Computed values

Within ωB97M-V/SMD//B3LYP-D4, Si-Si bond cleavage in Si(OH)F₂-SiH₃ (a cluster model of silicon) by HF in aqueous solution (3 further explicit waters, etchant at 1 mol/L, associative path) (remark: this method missed its lab check) is found to have a ΔG of the reactant complex vs. separated reactants (25 °C) of 23.0 kJ mol⁻¹, a Gibbs energy change at 25 °C on going from the separated reactants to transition state 1 (Si-F formation accompanied by 2 H transfers) of 34.0 kJ mol⁻¹, a Gibbs free energy of the first intermediate (adduct) relative to the separated reactants at 25 °C of 17.4 kJ mol⁻¹, a free energy of the Si–Si cleavage transition state TS2 at 25 °C relative to the reactants at infinite separation of 96.4 kJ mol⁻¹, a ΔG(IM2) relative to isolated reactants (bond cleaved, new group on central atom, T = 25 °C) of 77.6 kJ mol⁻¹ and a free energy of the third transition state (3 hydrogen transfers) relative to the isolated reactants at 25 °C of 78.1 kJ mol⁻¹.